First-principles data

Task: estimate the ωB97M(2)//PBE0-D3(BJ) result for the gas-phase reaction ZrI3 → ZrI2 + I (remark: not checked against measurements; a ground state's spin is unsure).
Answer: reaction enthalpy at 298 K 361.0 kJ mol⁻¹

Q: What does r2SCAN ΔSCF on r2SCAN+rVV10 geometries give for a C atom (in C6H18HfN3; bonded to 3 H and N; one of 6 alike) of the adsorbed product of the step O-H* + Hf(NMe2)4 → O-Hf(NMe2)3* + HNMe2 on β-Si3N4(0001) with 6.0 OH and 6.0 NH per nm² (coverage 0.67 per nm²) (remark: its lab check passed, but had no case like this; the surface is metastable, as it has a lower form; the product may have lower forms)?
A: The C 1s XPS peak position on a binding-energy scale zeroed at the adsorbate-free surface's vacuum level and calibrated with one measured line is 291.05 eV.

Task: estimate the r2SCAN result for an In atom (bonded to 4 O and 1 H; to 5 O without the defect; 2.15 Å from the defect) at an O vacancy holding one H (charge +1; as H on metal; the missing O was bonded to 1 In and 3 Zn; nearest metals Zn at 1.9 Å, Zn at 2.0 Å, In at 2.4 Å, Zn at 2.8 Å and Zn at 3.1 Å) in amorphous indium-zinc oxide (1:5 In:Zn) (remark: such values missed their lab check, which had only other elements; a learned potential made the glass).
Answer: ¹¹⁵In C_Q 227 MHz and asymmetry parameter η of the electric field gradient tensor 0.35

Task: estimate the LDA result for wurtzite-structure AlN containing 8.33 at.% zinc and 8.33 at.% zirconium relative to total cations (zero pressure, single Al₄₀Zn₄Zr₄N₄₈ SQS realization, uniform (no nucleation or domain walls) switching through the layered hexagonal structure) (remark: the same calculation in r2SCAN+rVV10 missed its lab check; real films switch at far lower fields).
Answer: forward intrinsic coercive field (maximum-slope estimate from the switching path) 21.3 MV/cm and ideal coercive field from the steepest point of the switching energy profile, backward 21.3 MV/cm

Task: estimate the scalar-relativistic r2SCAN result for an isolated neutral P–Kr atom pair (lowest state found, E(AB) − E(A) − E(B)) (remark: not checked against measurements).
Answer: interaction energy ΔE_int at 0.2 Å 10127.3 eV, interaction energy ΔE_int at 0.25 Å 6252.3 eV, interaction energy ΔE_int at 0.3 Å 4063.2 eV, interaction energy ΔE_int at 0.35 Å 2780.8 eV, interaction energy ΔE_int at 0.4 Å 1993.6 eV and interaction energy ΔE_int at 0.45 Å 1479.1 eV

Task: estimate the r2SCAN ΔSCF on r2SCAN+rVV10 geometries result for a Hf atom (bonded to O and 11 C, and to O of the surface) of intact adsorbed Hf(MeCp)2Me(OMe) on hydroxylated m-HfO₂(1̄11) with terminal and bridging OH coverages of 2.3 and 2.3 nm⁻² (surface coverage 0.76 nm⁻²) (remark: its lab check passed, but had no case like this; its calibration, in a metal, may not carry over; less sure for a transition metal in a compound).
Answer: Hf 4f7/2 XPS peak position on a binding-energy scale zeroed at the adsorbate-free surface's vacuum level and calibrated with one measured line 21.06 eV

Task: estimate the LC-ωPBE-D3(BJ)/SMD//B3LYP-D4 result for OH⁻-induced splitting of Si(CH₃)(OH)₂-NHSiH₃ (SiCN model cluster) at its Si–N bond under aqueous conditions (3 additional explicit waters, etchant concentration 1 mol/L, associative mechanism, alternative to the lowest-energy path located) (remark: this method missed its lab check; ωB97M-V's Si-N barriers are far below those from measured etch rates).
Answer: ΔG‡ at 25 °C (maximum rise in G from the reactants or any prior minimum) 72.4 kJ mol⁻¹

Task: estimate the r2SCAN+rVV10 result for polar orthorhombic (space group No. 29) ZrO₂ co-substituted with Ga (6.25% of cation sites) and Sc (6.25% of cation sites) plus compensating O-site vacancies (3.12% of O sites) (zero stress, single Zr₂₈Ga₂Sc₂O₆₂ SQS, lowest-energy unconstrained switching path found, 32 f.u. reversed) (remark: not checked against measurements; the polar phase is strongly distorted).
Answer: energy barrier for polarization reversal 43.8 meV per formula unit

Task: estimate the r2SCAN result for Al2O3 (R-3c) (corundum-type structure, in shear on (01-12) along [01-1-1], other stresses relaxed).
Answer: change in volume when sheared to 1.4% strain 0.0 %, change in volume when sheared to 3.5% strain -0.1 %, change in volume when sheared to 7% strain -0.1 %, change in volume when sheared to 10.5% strain -0.1 %, change in volume when sheared to 14% strain -0.1 % and change in volume when sheared to 17.5% strain 0.0 %

Task: estimate the r2SCAN+rVV10 result for the etch step *GaCl2 + *N + HF(g) + HF(g) → *GaCl2-F + *N-H + HF(g) (HF splitting its H-F bond over GaCl2 and N, with a second HF as the proton's relay) on GaN(0001), with three Cl for every four top Ga atoms (1.05 nm² cell) (remark: not checked against measurements; other bonds change too; the polar slab has an unscreened field).
Answer: ΔE_rxn (separated reactants → separated products, most favourable site found) 0.31 eV

Task: estimate the a collision-limit estimate on CCSD(T)//PBE0-D3(BJ) with Lindemann falloff result for the gas-phase reaction CH2C(OH)CHCO → CH2C(CH)OH + CO (remark: not checked against measurements; a species has a lower, rearranged form; the products need a change of spin).
Answer: log₁₀ k_ub (s⁻¹), upper bound at T = 300 °C and p(N₂) = 100 Pa -6.8

Task: estimate the r2SCAN+rVV10 result for the reaction Si-C + H2O → Si-OH + H-C of one molecule with one Si-C bond in hydrogenated amorphous SiCN with 21 atomic percent hydrogen (simulated as Si₄₆N₃₂C₂₆H₂₈) (at one 2.08 Å bond picked as typical, with the attacked Si bonded to 1 H, 1 N and 2 C, and the leaving C to 1 H and 3 Si at angles of 93°, 120° and 138° to the bond, in the product) (remark: the glass is a bond-switching model; other bonds change too).
Answer: separation between the Si under attack and the departing C 3.57 Å, separation between the Si under attack and the incoming molecule's O 1.63 Å, internuclear distance r from the transferred H to the O of the attacking molecule 2.39 Å and distance between the leaving C and the transferred H 1.09 Å